Computed values

| Compound | Symmetry | Case | Functional | Remark | Energy relative to the ordered C2/m structure [meV per atom] |
|---|---|---|---|---|---|
| AuCu2Ba4 | P1, #1 | ordered Cm structure | HSE06 | doubtful: it includes the strain energy of another functional's geometry | -10.97 |
| AuAg2K3As2 | P1, #1 | - | vdW-DF2 | doubtful: it includes the strain energy of another functional's geometry | 1.382 |